DFT results

ZrCl4 adsorbed on a full inhibitor layer of aniline (bound by aniline + OH* → C6H6N* + H2O; 4.2 per nm²), less one molecule per cell, on amorphous HfO₂ surface with an OH density of 6.7 nm⁻² (in-plane cell area 1.19 nm²) was studied in transition-state theory on ωB97M-V//r²SCAN+rVV10 (remark: not checked against measurements; one patch of a glass that a learned potential made; with estimated vibrations), where its Arrhenius E_des for intact molecular desorption at 250 °C equals 2.06 eV, its log10 of the rate constant for non-dissociative desorption in s⁻¹ at 150 °C equals -6.4, its log10 of the rate constant for non-dissociative desorption in s⁻¹ at 250 °C equals -1.7 and its log10 of the rate constant for non-dissociative desorption in s⁻¹ at 350 °C equals 1.5.
Within transition-state theory on r²SCAN+rVV10, bis(ethylcyclopentadienyl)ruthenium adsorbed on a full inhibitor layer of butylphosphonic acid (bound by BuPO3H2 → PC4H10O3* + H*; 2.8 per nm²) on wz-CoO(0001) with 5.7 bridging OH nm⁻², as a model of the native oxide on cobalt (in-plane cell area 1.40 nm²) (remark: not checked against measurements; with estimated vibrations) is found to have an Arrhenius E_des for intact molecular desorption at 250 °C of 0.87 eV, a log10 A (s⁻¹), molecular desorption, 250 °C of 18.2, a log10 of the rate constant for non-dissociative desorption in s⁻¹ at 150 °C of 7.8, a log10 of the rate constant for non-dissociative desorption in s⁻¹ at 250 °C of 9.8 and a log10 of the rate constant for non-dissociative desorption in s⁻¹ at 350 °C of 11.2.